{"formula": "ZnHgCd2S4", "sg": "P3m1", "case": "ordered, space group P3m1, 20% unlike pairs", "xc": "PBEsol", "energy relative to the P3m1 ordering with 40% unlike pairs [meV atom⁻¹]": -1.821}
{"formula": "Mo2NbTaC2", "sg": "P3m1", "case": "ordered, space group P3m1, 10% unlike pairs", "xc": "AM05", "remark": "doubtful: it includes the strain energy of another functional's geometry", "energy relative to the P3m1 ordering with 40% unlike pairs [meV atom⁻¹]": 18.44}